Computed values

When the (100) surface of PtPdGe (I-4m2) (4.0 Å thin film) is calculated with hybrid DFT (HSE06) (remark: doubtful: it includes the strain energy of another functional's geometry), the surface energy γ is 1.25 J/m².